Computed values

Crystal & Space group & Method & V/N [Å3/atom] \\
\hline
NaLiCdSiS$_{2}$Se$_{2}$ & No. 1 & DFT (r2SCAN) & 24.0 \\